Simulation summary

Q: What does rev-vdW-DF2 give for the reaction Rh(acac)(cod)* → Rh(cod)* + acac* on Rh(211) (acac: acetylacetonate, cod: 1,5-cyclooctadiene) (remark: DFT didn't follow the whole path)?
A: The d(Rh–O) at the transition state for the bond being cleaved is 2.17 Å, the transition-state imaginary-mode wavenumber with immobile slab atoms, sign dropped is 39 cm-1, the Q_ads^TS (Bader, net) is -0.13 e and the ZPVE correction to the forward barrier height is -0.03 eV.

Q: What does HSE06 on r2SCAN geometries give for an O atom (bonded to 3 In; 3.54 Å from the defect) at an O vacancy (charge +2; the missing O was bonded to 2 In and 1 Ga; nearest metals In at 2.1 Å, In at 2.2 Å, Ga at 2.2 Å, In at 3.2 Å and In at 3.9 Å) in a-In–Ga–Zn–O with cation ratio In:Ga:Zn = 4:1:1 (remark: such values missed their lab check; a learned potential made the glass)?
A: The ¹⁷O quadrupolar coupling constant C_Q is 4.88 MHz.

Task: estimate the B2GP-PLYP-D3(BJ)//ωB97X-D3(BJ) result for the gas-phase dissociative electron attachment e⁻ + BMe2(CH2tBu) → BMe(CH2tBu) + CH3⁻ (remark: not checked against measurements).
Answer: thermochemical threshold at 0 K 4.25 eV

Q: What does LAK with a full core hole on r2SCAN geometries give for an O atom (neighbours Ga at 1.82 Å (which has 4 O), Zn at 1.95 Å (4 O), Zn at 1.99 Å (4 O); 2.77 Å from the defect) at an O vacancy (charge +2; the missing O was bonded to 1 In, 2 Ga and 1 Zn; nearest metals Zn at 2.3 Å, In at 2.6 Å, Ga at 2.8 Å, Ga at 2.9 Å and Ga at 3.1 Å) in a-In–Ga–Zn–O with cation ratio In:Ga:Zn = 1:3:6 (1 eV broadening, energies calibrated against the measured ZnO peak) (remark: such values missed their lab check; a learned potential made the glass)?
A: The rising-edge energy at 0.25 Mb in the O K-edge absorption spectrum is 531.79 eV, the O K-edge XAS centroid (528–548 eV) is 538.28 eV, the E_peak (O K-edge XAS, peak 1 of 2) is 534.4 eV and the E_peak (O K-edge XAS, 2nd of 2 peaks) is 543.3 eV.

Q: What does optB88-vdW on rev-vdW-DF2 geometries give for an ordered monolayer of the silanetriol C2H8O3Si (O-H* + R-Si(OH)3 → O-Si(OH)2R* + H2O, R = ethyl) on α-cristobalite SiO2(101) with 4.9 single silanols per nm² (2.45 molecules per nm², 1 per cell) (remark: this kind of calculation missed its lab check; such changes were mostly too negative; the silanes aren't cross-linked)?
A: The work function shift ΔΦ on coating (vacuum-level step, excluding band bending) is -0.01 eV.

Task: estimate the optB88-vdW//rev-vdW-DF2 result for atomic oxygen adsorbed as a layer on Si-terminated Mo5Si3(110) (supercell area of 1.01 nm²) (remark: not checked against measurements; the surface itself rearranges; lies above a mixture of thinner and denser layers in rev-vdW-DF2).
Answer: average formation energy per adsorbate with respect to O2 gas, 13.9 adsorbates/nm² -3.42 eV and average formation energy per adsorbate with respect to O2 gas, 15.9 adsorbates/nm² -3.47 eV

Q: What does r2SCAN+rVV10//rev-vdW-DF2 give for cyclo[CH2CH2CHCHCH]* dissociation to CpH* and H* over Hf/N-terminated HfN(100) (remark: not checked against measurements; the program warned about an electronic state)?
A: The reaction energy E_rxn, non-interacting separate adsorbates is -0.29 eV.

Q: What does r2SCAN ΔSCF on HSE06 geometries give for an O atom (bonded to 3 Al at 1.77 to 1.93 Å; 1.1 Å into the amorphous Al2O3 from the interface) in a stack of all-amorphous Al2O3-on-Si3N4 stack (remark: atoms' shifts narrowly missed their lab check; one small model of the interface)?
A: The O 1s binding energy shift relative to the average inside the amorphous Al2O3 is -0.89 eV.

Task: estimate the PBEsol result for wurtzite AlN co-doped with Li (12.5% of cation sites) and P (12.5% of cation sites) (unstressed single-domain crystal, disorder represented by a single Al36Li6P6N48 quasirandom cell) (remark: not checked against measurements).
Answer: elastic stiffness constant C11 301 GPa, elastic stiffness constant C12 109 GPa, elastic stiffness constant C13 100 GPa, elastic stiffness constant C33 240 GPa and elastic stiffness constant C44 91 GPa

Q: What does ωB97X-D3(BJ) give for the gas-phase formation of MoO2(NH2NH)Br and HBr from MoO2Br2 and N2H4 by protonolysis?
A: The relative entropy ΔS of the singlet TS in step 2 of 2 at 298 K and 1 bar (separated reactants as zero) is -168.3 J/(mol K) and the zero-point energy contribution to the transition-state enthalpy relative to the separated reactants (singlet pathway, step 2 of 2) is -8.9 kJ/mol.

Task: estimate the scalar-relativistic Hartree-Fock result for the Ne + S system (two neutral atoms in free space) (lowest potential curve found, separated-atom asymptote set to zero) (remark: not checked against measurements).
Answer: interatomic potential at 1.4 Å 7.312 eV, interatomic potential at 1.5 Å 5.589 eV, interatomic potential at 1.6 Å 4.475 eV, interatomic potential at 1.8 Å 2.971 eV, interatomic potential at 2 Å 1.560 eV and interatomic potential at 2.2 Å 0.801 eV

Task: estimate the r2SCAN+rVV10 result for free-standing 2H-WSe2 monolayer with Co at the W site (remark: such values missed their lab check).
Answer: (−1/−2) CTL above the VBM 1.93 eV, (−1/−2) CTL below the CBM -0.23 eV and ε(-1/-2) − E_vac -3.41 eV